Calculated properties

According to r2SCAN meta-GGA, the (110) surface of WAs [I4₁md] (3.5 Å film) has a γ_surf of 1.4 J/m².
According to vdW-DF-C09, the (001) surface of Ni5Ga6 [Immm] (11.9 Å film) (remark: doubtful: it includes the strain energy of another functional's geometry) has a γ_surf of 1.6 J/m².
According to r2SCAN+rVV10, the (101̄0) surface of Cu₂NiSr [R3̄m] (3.6 Å film) has a γ_surf of 1.5 J/m².
At the r2SCAN meta-GGA level, the (100) surface of InCu₂Lu₂ [P4/mbm] (10.9 Å film) shows a γ_surf of 1.5 J/m².
According to r2SCAN meta-GGA, the (110) surface of MoZr₂Mg [P4/mmm] (7.2 Å film) has a γ_surf of 1.7 J/m².
At the EAM (force field) level, the (001) surface of MoTi₂ [I4/mmm] (9.4 Å film) shows a γ_surf of 1.4 J/m².
At the PET-OMAD-S (machine-learned potential) level, the (10-10) surface of Y2PtAs2 [P63mc] (14.7 Å film) shows a γ_surf of 1.4 J/m².
At the HSE06 hybrid DFT level, the (101) surface of Nb5AlSn2 [I4/mcm] (6.9 Å film) (remark: doubtful: it includes the strain energy of another functional's geometry) shows a γ_surf of 2.1 J/m².
At the HSE06 hybrid DFT level, the (001) surface of HgMgO₂ [C2/c] (10.7 Å film) shows a γ_surf of 0.3 J/m².
According to DFT-LDA, the (101) surface of CsRh2As2 [I4/mmm] (7.7 Å film) (remark: doubtful: it includes the strain energy of another functional's geometry) has a γ_surf of 1.0 J/m².
According to r2SCAN meta-GGA, the (112̄0) surface of VNbCSn [P6̄m2] (6.3 Å film) has a γ_surf of 2.0 J/m².
At the DFT (PBEsol) level, the (100) surface of CoIr₄Ru₄ [I4/mmm] (8.0 Å film) shows a γ_surf of 3.5 J/m².
At the HSE06 hybrid DFT level, the (110) surface of NiIr₃ [Pmmm] (8.7 Å film) (remark: doubtful: it includes the strain energy of another functional's geometry) shows a γ_surf of 2.5 J/m².
According to r2SCAN+SOC, the (101̄0) surface of SrBa [P3̄m1] (11.0 Å film) has a γ_surf of 0.4 J/m².
According to r2SCAN meta-GGA, the (101) surface of SnHf₄Ge [P4/mcc] (8.4 Å film) has a γ_surf of 1.8 J/m².
According to DFT-LDA, the (101̄0) surface of Ga₃As₂Sb [P31m] (6.2 Å film) (remark: doubtful: it includes the strain energy of another functional's geometry) has a γ_surf of 0.7 J/m².